Computed values

formula & space group & case & theory & remark & result \\
\hline
AsCl$_{5}$ & P6$_{3}$/mmc & - & HSE06+D3 & - & conduction-band effective mass 0.58 m₀ \\
CdCu$_{4}$S$_{7}$Si$_{2}$ & C2 & - & GW (G₀W₀@r2SCAN) & - & theoretical E$_{gap}$ 1.93 eV \\
intermetallic MnPt$_{3}$ & P6$_{3}$/mmc & cell parameters taken from MnFe$_{3}$ & PBEsol & - & c$_{44}$ 246.2 GPa; VRH Poisson's ratio 0.385; polycrystalline longitudinal sound velocity 7.769 km s⁻¹; polycrystalline shear wave velocity 3.361 km s⁻¹; θ$_{D}$ from the mean sound velocity 524.5 K \\
Pd$_{5}$Mn$_{2}$Sb (palladium manganese antimonide) & I4/mmm & - & PET-OMat-S (machine-learned potential) & not the ground state & lowest zone-centre optic mode frequency (negative when imaginary) 83.03 cm^-1 \\
Hf$_{2}$ScN (hafnium scandium nitride) & P6$_{3}$/mmc & - & MACE-MPA-0 (machine-learned potential) & - & volume per atom 17.4 Å3/atom \\
CrRuGa & P3m1 & - & r2SCAN & - & magnetic moment per atom 0.96 μ_B/atom \\
intermetallic TiZr$_{3}$Co$_{4}$ & Pmmm & - & EAM (force field) & doubtful: it relaxed to a cell whose proportions differ from the given one's by over 8% & volume per atom 15.6 Å3/atom \\
FePdNi & P-6m2 & - & mBEEF & - & magnetic moment per atom 1.33 μ_B/atom \\